Calculated properties

| Formula | Symmetry | Functional | Remark | Alloy formation enthalpy from the Pm-3m parent compounds Fe<sub>3</sub>ZnC and Fe<sub>3</sub>HgC [meV/atom] |
|---|---|---|---|---|
| Fe<sub>6</sub>ZnHgC<sub>2</sub> | Fm-3m, no. 225 | PBE | doubtful | 13.98 |